DFT results

[PBEsol] Mo2N (fcc metal with ordered N in half of its octahedral holes)(001) / fcc Cu(111) junction, stacking from bottom to top, 3:10 coincidence cell, strain ≤ 1.5%, close-packed rows rotated by 14° from one crystal to the next (remark: the same calculation in r2SCAN missed its lab check; an idealized interface): work of adhesion (WoA) at the bottom Mo2N/top Cu interface = 2.63 J/m^2